| formula | space group | system | measured | method | result |
|---|---|---|---|---|---|
| Ca5MgTe6 | No. 157 | - | - | r2SCAN meta-GGA | mean κ_lat (T = 300 K) 2.638 W m-1 K-1; κ_lat ⊥ c at 300 K 1.738 W m-1 K-1; c-axis phonon thermal conductivity κph at T = 300 K 4.437 W m-1 K-1; average lattice thermal conductivity of the isotopically pure crystal at 300 K 2.667 W m-1 K-1 |
| Ni4SnZr | No. 216 | at 2.5 GPa | - | HSE12s | computed band-gap energy 0.00 eV |
| AlCo3Ti2 | No. 123 | - | - | r2SCAN meta-GGA | bulk modulus 170 GPa |
| GeSe2 (germanium diselenide) | No. 152 | - | GeSe2 (P21/c): band gap = 2.5 eV (crystalline) | WC | computed lowest direct bandgap 0.947 eV |
| A15 Nb3Sb | - | -1.2% biaxial strain in the (110) plane | unstrained Nb3Sb (β-W, Pm-3n): density = 9.126 g/cm³ | r2SCAN meta-GGA | theoretical density 9.155 g/cc; mean distance to the closest neighbouring atom 2.700 Å; distance from niobium to the closest atom in its first coordination shell 2.609 Å; longest Nb bond length in the first coordination shell 3.261 Å; out-of-plane strain normal to (110) 1.070 % |
| Ba2I2MgS2 | No. 139 | - | - | r2SCAN meta-GGA | lattice parameter a 5.007 Å; cell length c 17.91 Å; theoretical density 4.562 g/cc; mean distance to the closest neighbouring atom 2.913 Å |
| In3Te4 | No. 166 | +1.5% uniaxial strain along [1-100] | - | HISS+SOC | density of states within about 0.2 eV of the Fermi energy 0.172 states/eV per atom |
| MoPt6Ti | No. 123 | - | - | DFT (PBEsol) | elastic tensor component C13 222.5 GPa; elastic tensor component C33 383.0 GPa; elastic tensor component C44 140.9 GPa; highest spin magnetic moment among all atomic sites 1.058 μ_B; Poisson's ratio (Hill) 0.320; polycrystalline longitudinal elastic wave velocity vl 4.817 km s⁻¹ |